First-principles data

Compound, Space group, Theory, Result
BaSc2Sb2, I4/mmm, r2SCAN+rVV10, resistivity times mean free path along worst axis 33.9 ×10⁻¹⁶ Ω m²; spin polarisation of current 69 %
orthorhombic CoBaSi2, Pmmn, r2SCAN meta-GGA, resistivity times mean free path along worst axis 106 ×10⁻¹⁶ Ω m²